[DFT (r2SCAN)] Hf-Nb compound HfNb5 (Cmmm, #65): ΔHf = 0.0 eV atom⁻¹